HSE06 run on C3H5ClCu2N4S (space group C2/c) finished: calculated band gap = 3.7 eV
HSE06 run on monoclinic Ga2Ti2O7 (space group P21/c, monoclinic) finished: calculated band gap = 5.0 eV